1. Al1 Au6 Y1(010) surface [C2/m, #12], thickness t = 8.6 Å: HSE WF 4.59 eV
2. Mg3 Rh2 Ru1 Sn3 [P-62m, #189]: r²SCAN volume 17.9 Å^3/atom
3. B1 Co2 Ni1(110) surface [I-4, #82], thickness t = 11.8 Å: r²SCAN slab thickness between the outermost nuclei 10.52 Å, separation of the closest pair of atoms 2.028 Å
4. PbSnSSe [P21/m]: LDA computed largest eigenvalue gap in the neighborhood of the Fermi level 0.371 eV, computed E_LUMO − E_HOMO 0.371 eV
5. Ba4As [Pm-3m]: PET-OMat-S (machine-learned potential) K_0 15 GPa
6. Ba1 O3 Pd1(010) surface [C2/m, #12], thickness t = 8.4 Å: HSE computed energy gap 2.65 eV
7. Au3Ag12Cu [P4/mmm], Pd substituting for Au (site 1 of 2), 1 in 6: optPBE-vdW (remark: doubtful: it includes the strain energy of another functional's geometry) substitutional energy -0.01 eV
8. VS2 (vanadium(IV) sulfide) [Cmce, #64], atomically thin sheet, layer count 2: r²SCAN+D3(BJ) conduction band minimum below the vacuum level 5.84 eV
9. Cd5Hg2Te7 [Cm], neutral Hg vacancy (site 1 of 2), 42-atom cell, from the pure elements: HSE (remark: doubtful: it includes the strain energy of another functional's geometry) formation energy E_f 2.65 eV
10. MgRuGa, (110) film, about 14 Å thick, with In for the outermost Ga: optB88-vdW density of states N(E) averaged over approximately E_F ± 0.2 eV 0.621 states/eV per atom
11. O2 Sn1 Zn1 [Pm, #6]: r²SCAN cell parameter a 4.722 Å, b 3.309 Å, c-axis lattice parameter 7.641 Å
12. Bi1 Lu1 O3(100) surface [Pnma, #62], thickness t = 6.1 Å: r²SCAN ionization potential 5.63 eV